crystal  space group  case  theory  remark  result
quartz (SiO₂)  P3₂21  (C_Si + P_Si) complex, charge 0, spin 1/2, about C1 symmetry, nucleus: P with 4 O at 1.45 to 1.58 Å, part of the defect, 4.01 Å from the atom with the most spin  DD-PBE0 on HSE06 geometries  this charge is never the stable one  local spin population from Voronoi analysis 0.000 electrons
4H-SiC  P6₃mc  (O_C + Hᵢ) complex, 4H polytype, charge 0, spin 1/2, on the quasi-cubic site of C, about C1 symmetry, nucleus: Si with 1 H at 1.55 Å and 3 C at 1.86 to 1.90 Å, 3.29 Å from the atom with the most spin  PBEsol on HSE06 geometries  this charge is never the stable one  local spin population from Voronoi analysis 0.096 electrons
baddeleyite (ZrO₂)  -  (V_O + V_O) complex, charge +1, spin 1/2, on the O site with 4 Zr at a mean 2.21 Å and the O site with 3 Zr at a mean 2.09 Å, about C1 symmetry, nucleus: Zr with 7 O at 2.05 to 2.28 Å, 6.3 Å from the atom with the most spin  DD-PBE0 on HSE06 geometries  -  local spin population from Voronoi analysis 0.003 electrons
beta-Si₃N₄  -  (V_N + Hᵢ) complex, charge -3, spin 1/2, on the N site with 3 Si at a mean 1.74 Å, about Cs symmetry, nucleus: Si with 3 N at 1.83 Å and 1 Si at 2.38 Å, 2.38 Å from the atom with the most spin, mean of 2 alike  DD-PBE0 on HSE06 geometries  -  local spin population from Voronoi analysis 0.194 electrons
Si  -  (Al_Si + Crᵢ) complex, charge 0, spin 5/2, about C3v symmetry, nucleus: Si with 4 Si at 2.35 to 2.36 Å, 4.5 Å from the atom with the most spin, mean of 6 alike  r2SCAN on HSE06 geometries  -  local spin population from Voronoi analysis 0.010 electrons
monoclinic HfO₂  -  (Al_Hf + V_O) complex, charge +2, spin 1/2, on the O site with 3 Hf at a mean 2.08 Å, about C1 symmetry, nucleus: Hf with 6 O at 2.02 to 2.18 Å, 2.13 Å from the atom with the most spin  DD-PBE0 on HSE06 geometries  -  local spin population from Voronoi analysis -0.014 electrons
bixbyite In₂O₃  -  Fe_In, charge 0, spin 5/2, on the In site with 6 O at a mean 2.19 Å, about C2 symmetry, nucleus: Fe with 6 O at 2.02 to 2.16 Å, part of the defect and with the most spin  PBEsol on HSE06 geometries  -  local spin population from Voronoi analysis 4.054 electrons
HfZrO4  Pc  vacancy of O next to a vacancy of O, polar orthorhombic phase, Hf and Zr in alternate (001) planes, charge -1, spin 1/2, on the O site with 2 Hf and 2 Zr at a mean 2.19 Å and the O site with 2 Hf and 2 Zr at a mean 2.19 Å, about C1 symmetry, nucleus: Hf with 6 O at 2.04 to 2.23 Å, 3.86 Å from the atom with the most spin  HSE  this charge is never the stable one  local spin population from Voronoi analysis 0.099 electrons; atomic s spin population ρs (PAW sphere) 0.002 electrons; site-projected net spin of p character (PAW sphere) 0.003 electrons; d contribution to the site's PAW-sphere spin magnetisation 0.050 electrons
α-Al2O3  R-3c  interstitial W, charge +1, spin 1/2, about Ci symmetry, nucleus: Al with 6 O at 1.83 to 1.98 Å, 3.69 Å from the atom with the most spin, mean of 2 alike  HSE  -  local spin population from Voronoi analysis 0.001 electrons
HfSiO4  I41/amd  vacancy of Hf, charge +2, spin 1, about C2 symmetry, nucleus: Hf with 8 O at 2.11 to 2.29 Å, 4.23 Å from the atom with the most spin, mean of 2 alike  PBEsol on HSE06 geometries  the state is in doubt  local spin population from Voronoi analysis 0.000 electrons
wurtzite ZnO  P63mc  Mn on Zn's site, charge +1, spin 2, about Cs symmetry, nucleus: Mn with 4 O at 1.88 to 1.94 Å, part of the defect and with the most spin  DD-PBE0 on HSE06 geometries  -  local spin population from Voronoi analysis 3.723 electrons
zinc-blende GaAs  F-43m  Ga on As's site, charge +1, spin 3/2, about Td symmetry, nucleus: Ga with 4 As at 2.45 to 2.47 Å, 6.21 Å from the atom with the most spin, mean of 12 alike  HSE  the ground state is unsure  local spin population from Voronoi analysis 0.019 electrons; atomic s spin population ρs (PAW sphere) 0.002 electrons; site-projected net spin of p character (PAW sphere) 0.014 electrons; d contribution to the site's PAW-sphere spin magnetisation 0.004 electrons